DFT results

compound; system; theory; remark; E_B(Si 2p3/2) (adsorbate-free surface E_vac = 0, calibrated to one experimental line) [eV]; ΔE_B(Si 2p3/2) relative to the substrate line [eV]
OH/H-terminated Si(100)-(2×1) (one of each per dimer, all OH on the same side of the dimer row); "surface Si atom (bonded to H and 2 Si, and to C of the adsorbate; 1.4 Å below the adsorbate-free surface's top heavy atom) beside reacted 3-hexyne (inserted into a surface Si-Si bond), at a coverage of 0.85/nm²"; HSE06 ΔSCF on r²SCAN+rVV10 geometries; other products may be lower; 104.04; 0.35